r2SCAN ΔSCF on r2SCAN+rVV10 geometries predicts that a Hf atom (in Cl2HHfO; bonded to O and 2 Cl, and to 3 O of the surface) of the adsorbed product of the step O-HfCl3* + H2O → O-HfCl2(OH)* + HCl (earlier: HfCl4 binds at O-H and loses Cl as HCl) on hydroxylated monoclinic HfO2(-111), with 2.3 terminal OH and 2.3 bridging OH per nm² (coverage 0.76 per nm²) (remark: not checked against measurements; the product may have lower forms; less sure for a transition metal in a compound) has a hafnium 4f7/2 core-electron binding energy shift (ΔCEBE) from Hf bonded to 4 Cl in gaseous HfCl4 of -2.41 eV, a Hf 4f7/2 CLS in the initial-state approximation, relative to Hf bonded to 4 Cl in an isolated HfCl4 molecule of -1.34 eV and an electronic relaxation part of the hafnium 4f7/2 XPS shift, referenced to Hf attached to 4 Cl in HfCl4 vapour of -1.07 eV. PBEsol ΔSCF on r2SCAN+rVV10 geometries gives a Hf atom (in a molecule with no bond to the surface; bonded to 3 N and 5 C) of intact adsorbed HfCp(NMe2)3 on CH3-terminated amorphous SiO2 (4.1 Si-CH3 nm⁻²) (coverage = 0.69/nm2) (remark: not checked against measurements; one small patch, and a learned potential made the glass; less sure for a transition metal in a compound) a shift in Hf 4f7/2 binding energy from that of Hf bound to 3 N and 5 C in tris(dimethylamido)cyclopentadienylhafnium vapour of -0.67 eV. r2SCAN ΔSCF on r2SCAN+rVV10 geometries predicts that a Hf atom (in C12H30HfN3; bonded to 3 N, and to Si of the surface) of the adsorbed product of the step Si-H* + Hf(NEt2)4 → Si-Hf(NEt2)3* + HNEt2 on silicon (100) surface in the 2×1 reconstruction with one hydrogen atom bonded to each dimer atom (coverage = 0.85/nm2) (remark: not checked against measurements; the product may have lower forms; less sure for a transition metal in a compound) has a core-level Hf 4f7/2 binding-energy shift (relative to Hf bonded to 4 N in gaseous Hf(NEt2)4) of 0.03 eV, an initial-state part of the Hf 4f7/2 shift (relative to Hf bonded to 4 N in gaseous Hf(NEt2)4) of 1.35 eV and a final-state (screening) part of the Hf 4f7/2 shift (relative to Hf bonded to 4 N in gaseous Hf(NEt2)4) of -1.32 eV. r2SCAN ΔSCF on r2SCAN+rVV10 geometries predicts that a Hf atom (bonded to 4 I, and to 3 O of the surface) of intact adsorbed HfI4 on amorphous Al2O3 with a surface OH density of 7.2 nm⁻² (coverage = 0.90/nm2) (remark: not checked against measurements; one small patch, and a learned potential made the glass; the surface is metastable, as it has a lower form; a bond of the surface opens; less sure for a transition metal in a compound) has a hafnium 4f7/2 core-electron binding energy shift (ΔCEBE) from Hf bonded to 4 I in gaseous HfI4 of -1.49 eV, a Hf 4f7/2 CLS in the initial-state approximation, relative to Hf bonded to 4 I in an isolated HfI4 molecule of -0.81 eV and an electronic relaxation part of the hafnium 4f7/2 XPS shift, referenced to Hf attached to 4 I in HfI4 vapour of -0.68 eV. HSE06 ΔSCF on r2SCAN+rVV10 geometries gives a Hf atom (bonded to 4 Cl, and to N of the surface) of intact adsorbed HfCl4 on (0001) surface of β-Si3N4 with NH2 and NH coverages of 6.0 and 6.0 nm⁻² (coverage = 0.67/nm2) (remark: not checked against measurements; less sure, as electrons probably drifted into a level that the hole pulls down; less sure for a transition metal in a compound) a hafnium 4f7/2 core-electron binding energy shift (ΔCEBE) from Hf bonded to 4 Cl in gaseous HfCl4 of -2.58 eV.